Simulation summary

Q: What does rev-vdW-DF2 give for the (CH$_{3}$)$_{3}$CN dissociation step Mo((CH$_{3}$)$_{3}$CN)2(N(CH$_{3}$)$_{2}$)2* → Mo((CH$_{3}$)$_{3}$CN)(N(CH$_{3}$)$_{2}$)2* + (CH$_{3}$)$_{3}$CN* on Mo(321), CO precoverage 5.4 nm⁻² (supercell area of 1.67 nm²) (remark: the barrier may be far too high, as the path may not begin at the reactant's lowest pose; the layer rearranges into a higher form than its reference, and a lower one may exist)?
A: The length of the breaking Mo-N bond in the transition state is 2.59 angstrom, the modulus of the imaginary harmonic frequency of the transition structure on a rigid slab is 64 1/cm, the net charge on the adsorbate at the saddle point (Bader partitioning) is -1.64 e and the zero-point energy contribution to the forward activation barrier is -0.02 eV.

Q: What does HSE06 on r2SCAN+rVV10 geometries give for Na:ZrO$_{2}$ in the antipolar Pbca phase, 6.25 cation% Na, with compensating V_O on 4.69% of O sites (fully relaxed, single Zr$_{30}$Na$_{2}$O$_{61}$ SQS) (remark: not checked against measurements)?
A: The ΔE vs. Pca2_1 is -19.2 meV per formula unit.

Q: What does r2SCAN on r2SCAN+rVV10 geometries give for a C atom (in C8H21N3Ta; bonded to 3 H and C; one of 5 alike) of the adsorbed product of the step N-Ta(NtBu)(NEt2)2* + NH3 → N-Ta(NtBu)(NH2)(NEt2)* + HNEt2 (earlier: Ta(NtBu)(NEt2)3 binds at N-H and loses NEt2 as HNEt2) on β-Si3N4(0001) with 6.0 NH2 and 6.0 NH per nm² (coverage 0.67 per nm²) (remark: the product may have lower forms)?
A: The ground-state partial charge on C from Bader analysis is -0.01 e, the C Bader charge (core-hole state, incl. hole charge) is -1.06 e, the gain in QTAIM electron population of the adsorbate due to the core hole (exaggerates the charge transfer) is 0.10 and the initial-state C 1s CLS range over like atoms (max − min) is 0.37 eV.

Q: What does transition-state theory with Eckart tunneling on r2SCAN-D4//ωB97X-D3(BJ) give for the gas-phase ligand exchange Rh(EtCp)(cod) + Al(CH3)3 → Rh(CH3)(cod) + Al(EtCp)(CH3)2 (cod: 1,5-cyclooctadiene) (remark: not checked against measurements)?
A: The log10 of the bimolecular rate constant in cm³/(molecule·s) at 100 °C (high-pressure limit) is -29.2, the log10 of the bimolecular rate constant in cm³/(molecule·s) at 200 °C (high-pressure limit) is -24.7, the log10 of the bimolecular rate constant in cm³/(molecule·s) at 300 °C (high-pressure limit) is -22.5 and the log10 of the bimolecular rate constant in cm³/(molecule·s) at 400 °C (high-pressure limit) is -21.4.

Q: What does DFT-r2SCAN give for an Ir substitutional on C in 4H-silicon carbide in P6$_{3}$mc, #186 (4H structure, iridium off-center at the quasicubic carbon site, in the -1 charge state)?
A: The iridium–silicon separation (3 closest Si atoms neighbouring Ir or its initial position) is 2.22 angstrom, the spring constant for stretching between iridium and each of the 3 closest silicon atoms adjacent to it or to its initial position is 15.4 eV/Å², the distance r(Ir–Si) to the 4th nearest Si (counting atoms neighbouring Ir or its site before relaxation) is 2.27 angstrom and the radial force constant for the 4th shortest Ir–Si contact (counting Si atoms neighbouring Ir or its unrelaxed site) is 14.6 eV/Å².

Q: What does TASK give for Ge on Si's site near the interface of SiO2 on Si0.75Ge0.25(110) strained to Si (within a-SiO$_{2}$, 2.0 Å beyond interface 1, first shell of 4 O) (remark: one site in one model; shallow levels aren't counted)?
A: The stable charge state across the Si$_{0.75}$Ge$_{0.25}$ band gap is 0.00 e.

Q: What does rev-vdW-DF2//r2SCAN+rVV10 give for the reaction SiCl4 → SiCl3* + Cl* (dissociative adsorption) on adsorbate-free W(110) (1.13 nm² supercell) (remark: not checked against measurements; other bonds change too)?
A: The E(product) − E(separated reactants) is -3.36 eV.

Task: estimate the r2SCAN+rVV10 result for one N2 molecule in vitreous GeSe (at one cell's bottleneck, in a ring of 8 Ge and 5 Se atoms, centred 2.01 Å from the nearest atom of the undisturbed glass, closest contact N to Se 2.78 Å) (remark: not checked against measurements; a learned potential made the glass; the barrier is only a lower bound for its path; a lower path may be missing; the top is approximate, as no saddle converged).
Answer: gas permeation barrier, taken as the maximum insertion energy along the easiest path through the glass with respect to the free gas 1.47 eV, diffusion barrier (highest point on the lowest-barrier path through the glass, relative to the lowest-energy site) 1.67 eV and change in the permeation barrier due to zero-point motion 0.04 eV

Q: What does transition-state theory on rev-vdW-DF2//r2SCAN+rVV10 give for the etch step CH3F(g) → CH3 (on 2 Ni) + F (on 2 Ni) (CH3F breaking its C-F bond) on bare Ni(100) (0.96 nm² cell) (remark: not checked against measurements; a lower path may exist)?
A: The common logarithm of the reaction frequency per free site in s⁻¹ at 25 °C, gas supplied at 1 Torr is -10.0, the common logarithm of the reaction frequency per free site in s⁻¹ at 250 °C, gas supplied at 1 Torr is -4.1, the common logarithm of the reaction frequency per free site in s⁻¹ at 600 °C, gas supplied at 1 Torr is -0.7, the log10(k/s⁻¹) from the adsorbed state at 25 °C is -2.9 and the log10(k/s⁻¹) from the adsorbed state at 250 °C is 3.9.

Q: What does harmonic transition-state theory on RPBE//rev-vdW-DF2 give for the elementary step RuCl2(CO)3(ads) → RuCl(CO)3(ads) + Cl(ads) on CsCl-structured RuSi(110) terminated by both Ru and Si, at N(CH3)2 precoverage of 3.1 nm⁻² (in-plane cell area 0.97 nm²) (remark: the barrier may be too high, as the path starts above the reactants' lowest state; the surface itself rearranges; may be too fast, as any rise to the separated fragments isn't counted)?
A: The log10 of the unblocked reaction probability per gas-surface encounter at 300 °C (no blocking by the layer) is -15.6.

Task: estimate the HISS + one-dimensional multiphonon theory with HSE06 coupling result for a F substitutional on N neighboring a S substitutional on N in hexagonal gallium nitride (net magnetization 0 μB (q = +3), 1 μB (q = +2), metastable geometry for q = +3) (remark: one charge is never the lowest (negative U); the pair isn't bound at some charges; one vibration describes it poorly; the repulsion is overstated; such values missed their lab check badly, and real capture can be far faster).
Answer: direct multiphonon hole capture cross-section at 300 K, charge state +2 3.6e-22 cm²

Task: estimate the result of a mean-field microkinetic model on rev-vdW-DF2 (worse than guessing on published processes) for thermal ALD of NiAl on Al-terminated NiAl(100) from NiCp(NO), then Al(N(CH3)2)3, then H2 (doses: 10 Pa for 2 s then 100 Pa for 10 s then 100 Pa for 10 s, with 5 s purges) (remark: this model missed its lab check; growth from the precursor alone may be false; the precursor already loosens a ligand as it lands; the model has no sink for the precursor's carbon, so any that stays limits growth; saturation is unsure, as dense layers rebuild the surface; no growth of NiAl, with solid Al2O3 favoured; that may be false, as this functional puts deposition too far uphill).
Answer: net number of Al atoms deposited per unit area per cycle at 300 °C 0.00 atoms/nm² and net number of Ni atoms deposited per unit area per cycle at 300 °C 0.00 atoms/nm²